Simulation summary

- Sc$_3$B$_4$C [R$\bar{3}$m], (10$\bar{1}$7)-oriented surface: r2SCAN surface energy per unit area 2.11 J/m2
- Hf$_6$GaPb [Fm$\bar{3}$m]: r2SCAN mean atomic volume 21.0 A^3/atom
- pyrochlore Ca$_2$Ru$_2$O$_7$, (311)-oriented surface: r2SCAN (remark: may be polar) surface energy per unit area 1.47 J/m2
- Hf$_2$MoO$_5$ [P$\bar{1}$]: HSE06 theoretical minimum direct band gap 2.60 eV
- Y$_2$PtO$_5$ [Immm]: r2SCAN formation energy -2.44 eV/atom
- Mn$_2$ZnAl$_3$ [Pmma], (013)-oriented surface: r2SCAN surface energy per unit area 1.16 J/m2
- LuFe$_4$As$_2$ [P4$_2$/mnm], (100)-oriented surface: r2SCAN workfunction 4.53 eV
- In2HfGeTe6 [R3]: r2SCAN+rVV10 mass density 6.41 g/cm^3, decomposition energy ΔE$_d$ (compound minus competing phases) 83 meV/atom, energy of cohesion 3.55 eV/atom